First-principles data

Crystal, Case, Theory, Remark, Segregation energy from a substitutional site in bulk IrAl (negative if bound) (most stable site) [eV]
Si substituting for Ir at the Σ3 (112)[1-10] symmetric tilt grain boundary in CsCl-type IrAl, one solute atom per 0.88 nm², DFT (r2SCAN), not checked against measurements, -1.14